First-principles data

- Σ3 (111)[1-10] symmetric tilt grain boundary of CsCl-structured RuAl with substitutional Ti on Al sites, areal solute density 6.49 atoms/nm²: r²SCAN (remark: the solute's site lies off the boundary plane) minimum Ti-Ru distance 2.57 angstrom, minimum Ti-Al distance 3.00 angstrom, Bader charge on the titanium solute 1.45 e, Δδ_n (normal expansion, relative to clean GB) 0.07 angstrom